Q: What does r2SCAN+rVV10 give for rhombohedral NiPtF6 (No. 148) (biaxial ε∥ = -1.5%, (10-10) plane)?
A: The largest spin moment on one atom is 1.729 μB, the energy relative to the unstrained cell is 1.734 meV/atom and the mean in-plane stress, positive in tension is -1.584 GPa.